{"compound": "cubic Laves phase ScFe2", "system": "double counting: fixed, kelvin: 600", "method": "PBEsol+DMFT at 600 K with a fixed double counting, paramagnetic", "paramagnet's gap by DMFT [eV]": 0.0, "mass enhancement by DMFT": 2.4, "electronic heat capacity coefficient γ by DMFT, per formula unit [mJ/(mol K²)]": 39.4, "paramagnet's largest lasting local moment along one axis by DMFT [μB]": 1.1, "largest instantaneous local moment along one axis by DMFT [μB]": 2.07}
{"compound": "chlorargyrite (AgCl)", "experiment": "band gap = 3.2 eV (298 K)", "method": "DD-RSH-CAM with spin-orbit coupling", "computed band gap [eV]": 3.6}
{"compound": "Ba3MnFe2O9 (barium manganese iron oxide)", "space_group": "P6_3mc, hexagonal", "method": "HSE", "largest atomic moment [μB]": 3.90, "magnetisation [T]": 0.31}
{"compound": "Cs3LaF6 (cesium lanthanum fluoride)", "space_group": "P2_1/c, monoclinic", "method": "r²SCAN", "net moment [μB per atom]": 0.0}
{"compound": "Cu1 Fe1 S1 Se1", "space_group": "I2_12_12_1, orthorhombic", "method": "r²SCAN", "net moment [μB per atom]": 0.0}
{"compound": "Cr2 O6 Sb1", "space_group": "P-31c, trigonal", "method": "r²SCAN", "computed band gap [eV]": 0.0}
{"compound": "ZnNi(CN)2", "space_group": "P3m1", "method": "r²SCAN", "net moment [μB per atom]": 0.0}
{"compound": "La6CoSi3", "space_group": "C2/m", "method": "r²SCAN", "largest atomic moment [μB]": 1.31, "magnetisation [T]": 0.00, "size of the spin polarisation at Fermi level [%]": 0.0, "lead of parallel spins over the best other order [meV per magnetic atom]": -6}